First-principles data

* Rb2CuAuF6 (space group I4/mmm): r2SCAN shifted to the HSE06 gap static index of refraction (electronic only) 1.93, high-frequency dielectric constant 3.72, n(589 nm) 2.19, double refraction at long wavelengths 0.488, refractive-index anisotropy at 589 nm 0.800, energy at which direct absorption first reaches 1 per micrometre 2.57 eV
* spinel Lu$_{2}$CdS$_{4}$: r2SCAN shifted to the HSE06 gap static index of refraction (electronic only) 2.35, high-frequency dielectric constant 5.54, n(589 nm) 2.50, energy at which direct absorption first reaches 1 per micrometre 2.42 eV, computed onset–gap separation (E$_{onset}$ − E$_{gap}$) 0.28 eV, energy at which direct absorption first reaches 10 per micrometre 4.02 eV